{"compound": "CuAg5", "space_group": "Cmmm", "method": "DFT (r2SCAN)", "volume per atom [Å³/atom]": 16.4}
{"compound": "ordered BCl1.5I1.5", "space_group": "P-6", "method": "r2SCAN+D3(BJ)", "theoretical bandgap [eV]": 2.93}
{"compound": "CaGa2SiO6", "space_group": "Cc", "method": "DFT (r2SCAN)", "average electron effective mass [m₀]": 0.38}
{"compound": "Pd5AuSn3", "space_group": "P6_3/mcm", "system": "at 2.5 GPa", "method": "vdW-DF2", "N(E) within ~0.4 eV of EF [states/eV per atom]": 0.460}
{"compound": "Fe3Cd2B2", "space_group": "Cmmm", "method": "DFT (PBEsol)", "volume per atom [Å³/atom]": 11.6}
{"compound": "CrPt12Zn3", "space_group": "P4/mmm", "method": "PET-OMat-S (machine-learned potential)", "volume per atom [Å³/atom]": 15.0}
{"compound": "Hf5W2", "space_group": "R-3m", "method": "DFT (r2SCAN)", "formation energy [eV atom⁻¹]": 0.18}
{"compound": "SnZn3Se4", "space_group": "I4/mmm", "method": "DFT-LDA", "N(E) within ~0.2 eV of EF [states/eV per atom]": 0.211}